Compound  Functional  Remark  Result
AlBaBOxNy glass (Al:Ba:B = 73:22:5, O:N = 53:47)  r²SCAN+rVV10  a learned potential made the glass  harmonic heat capacity at 500 K 0.665 J/g·K; harmonic heat capacity at 600 K 0.697 J/g·K
Si0.94Mg0.06O1.94 glass  r²SCAN+rVV10  a learned potential made the glass  harmonic heat capacity at 100 K 0.265 J/g·K; harmonic heat capacity at 150 K 0.416 J/g·K; harmonic heat capacity at 200 K 0.543 J/g·K; harmonic heat capacity at 250 K 0.650 J/g·K; harmonic heat capacity at 300 K 0.741 J/g·K; harmonic heat capacity at 400 K 0.879 J/g·K
amorphous Y29Hf28Al25La18 oxide  r²SCAN+rVV10  a learned potential made the glass  harmonic heat capacity at 500 K 0.440 J/g·K; harmonic heat capacity at 600 K 0.455 J/g·K
Ti0.83Pb0.17O1.83 glass  r²SCAN+rVV10  a learned potential made the glass  harmonic heat capacity at 500 K 0.599 J/g·K; harmonic heat capacity at 600 K 0.620 J/g·K
B23Co55Cr22 glass  DFT (r2SCAN)  a learned potential made the glass  harmonic heat capacity at 500 K 0.505 J/g·K; harmonic heat capacity at 600 K 0.514 J/g·K
Ni0.75P0.25 glass  DFT (r2SCAN)  a learned potential made the glass  harmonic heat capacity at 500 K 0.462 J/g·K; harmonic heat capacity at 600 K 0.468 J/g·K
B19Co55P18Zr8 glass  DFT (r2SCAN)  a learned potential made the glass  harmonic heat capacity at 500 K 0.492 J/g·K; harmonic heat capacity at 600 K 0.502 J/g·K
Ta0.58Y0.34Zr0.08O2.12 glass  r²SCAN+rVV10  a learned potential made the glass  harmonic heat capacity at 500 K 0.392 J/g·K; harmonic heat capacity at 600 K 0.405 J/g·K
Ge27Sb37Te36 glass  r²SCAN+rVV10  a learned potential made the glass  harmonic heat capacity at 500 K 0.223 J/g·K; harmonic heat capacity at 600 K 0.224 J/g·K
amorphous Si42Al31B16Mg11 oxide  r²SCAN+rVV10  a learned potential made the glass  harmonic heat capacity at 500 K 1.03 J/g·K; harmonic heat capacity at 600 K 1.09 J/g·K
Al0.61Mg0.17P0.14Si0.08O1.595 glass  r²SCAN+rVV10  a learned potential made the glass  harmonic heat capacity at 500 K 1.01 J/g·K; harmonic heat capacity at 600 K 1.06 J/g·K
an amorphous solid of 12.2% Sc2O3, 22.0% Al2O3, 65.8% SiO2 by moles  r²SCAN+rVV10  a learned potential made the glass  harmonic heat capacity at 100 K 0.254 J/g·K; harmonic heat capacity at 150 K 0.411 J/g·K; harmonic heat capacity at 200 K 0.543 J/g·K; harmonic heat capacity at 250 K 0.651 J/g·K; harmonic heat capacity at 300 K 0.738 J/g·K; harmonic heat capacity at 400 K 0.866 J/g·K